At the vdW-DF3-opt2 level, GePdTi in P6̄2m (+2.4% [0001] uniaxial strain, lateral dimensions fixed) shows a density of states within about 0.2 eV of the Fermi level of 0.573 states/eV per atom, an energy relative to the unstrained cell of 5.214 meV/atom and a uniaxial stress, positive in tension of 4.427 GPa. At the r2SCAN level, Cu₄InMn in F4̄3m (UUDD spin arrangement) (remark: doubtful) shows an energy relative to the parallel start of 66.41 meV per Mn atom.